Computed values

Sn3Ge (P-4), temperature: 300, bands: hse06, doping: 20 by r2SCAN's bands fitted to HSE06's (with spin-orbit coupling) -> signed HSE06+SOC energy gap of the underlying bands (negative = overlap) 0.40 eV
titanium triselenide (P2₁/m) by r2SCAN's bands fitted to HSE06's (with spin-orbit coupling) -> signed HSE06+SOC energy gap of the underlying bands (negative = overlap) 0.46 eV
Cu₃HgZn₂GaSiTe₈ (P222), temperature: 600, bands: hse06, doping: 19 by r2SCAN's bands fitted to HSE06's (with spin-orbit coupling) -> signed HSE06+SOC energy gap of the underlying bands (negative = overlap) 0.76 eV
tungsten ditelluride (Pnma) by r2SCAN's bands fitted to HSE06's (with spin-orbit coupling) -> signed HSE06+SOC energy gap of the underlying bands (negative = overlap) -0.02 eV
BaCeAs₂ (R3̄m), temperature: 600, bands: hse06, doping: 21 by r2SCAN's bands fitted to HSE06's (with spin-orbit coupling) -> signed HSE06+SOC energy gap of the underlying bands (negative = overlap) 0.92 eV
ScTi₂Co₂Sb₃ (Pmn2₁), temperature: 600, bands: hse06, doping: 21 by r2SCAN's bands fitted to HSE06's (with spin-orbit coupling) -> signed HSE06+SOC energy gap of the underlying bands (negative = overlap) 0.29 eV
Y₂TeSe₂ (Immm), temperature: 300, bands: hse06, doping: 19 by r2SCAN's bands fitted to HSE06's (with spin-orbit coupling) -> signed HSE06+SOC energy gap of the underlying bands (negative = overlap) 1.76 eV
marcasite iron disulfide (Pnnm), temperature: 600, bands: hse06, doping: 21 by r2SCAN's bands fitted to HSE06's (with spin-orbit coupling) -> signed HSE06+SOC energy gap of the underlying bands (negative = overlap) 2.24 eV
KHf2SbS6 (P-31m), temperature: 600, bands: hse06, doping: 21 by r2SCAN's bands fitted to HSE06's (with spin-orbit coupling) -> signed HSE06+SOC energy gap of the underlying bands (negative = overlap) 2.32 eV
pyrite-type ruthenium disulfide, temperature: 600, bands: hse06, doping: 21 by r2SCAN's bands fitted to HSE06's (with spin-orbit coupling) -> signed HSE06+SOC energy gap of the underlying bands (negative = overlap) 1.92 eV
Ag₃CuSi₂Te₆ (P1), temperature: 300, bands: hse06, doping: 19 by r2SCAN's bands fitted to HSE06's (with spin-orbit coupling) -> signed HSE06+SOC energy gap of the underlying bands (negative = overlap) 0.85 eV
wurtzite HgTe (P63mc) by r2SCAN's bands fitted to HSE06's (with spin-orbit coupling) -> signed HSE06+SOC energy gap of the underlying bands (negative = overlap) 0.00 eV
Zn₂GeSiN₄ (I4̄), temperature: 600, bands: hse06, doping: 21 by r2SCAN's bands fitted to HSE06's (with spin-orbit coupling) -> signed HSE06+SOC energy gap of the underlying bands (negative = overlap) 4.00 eV
NiPt₃P₈ (R3̄), temperature: 600, bands: hse06, doping: 21 by r2SCAN's bands fitted to HSE06's (with spin-orbit coupling) -> signed HSE06+SOC energy gap of the underlying bands (negative = overlap) 0.63 eV
titanium trisulfide (P2₁/m), temperature: 600, bands: hse06, doping: 21 by r2SCAN's bands fitted to HSE06's (with spin-orbit coupling) -> signed HSE06+SOC energy gap of the underlying bands (negative = overlap) 1.08 eV
cadmium diarsenide (Aea2), temperature: 300, bands: hse06, doping: 20 by r2SCAN's bands fitted to HSE06's (with spin-orbit coupling) -> signed HSE06+SOC energy gap of the underlying bands (negative = overlap) 1.52 eV